Simulation summary

Task: estimate the r2SCAN+rVV10 result for orthorhombic C4H4N2NiO10V4 in Cmcm.
Answer: ρ_calc 3.04 g/cc

Task: estimate the r2SCAN result for Ba5Sr2Ca5 in C2/m.
Answer: ρ_calc 2.72 g/cc

Task: estimate the r2SCAN result for tetragonal ZnCu5Sb in P4/mmm.
Answer: ρ_calc 8.44 g/cc

Task: estimate the r2SCAN+rVV10 result for monoclinic C13H10NO2P in C2.
Answer: ρ_calc 1.44 g/cc

Task: estimate the r2SCAN result for tetragonal Al2Ga9Mg in P4/mmm (remark: elastically unstable).
Answer: ρ_calc 5.61 g/cc

Q: What does r2SCAN give for orthorhombic PdBa2Ge in Amm2?
A: The ρ_calc is 5.80 g/cc.

Q: What does r2SCAN+rVV10 give for rhombohedral Ge2VSe4 in R-3m?
A: The ρ_calc is 5.52 g/cc.

Task: estimate the r2SCAN result for tetragonal Sn2AuPdCa in P4/nmm.
Answer: ρ_calc 8.36 g/cc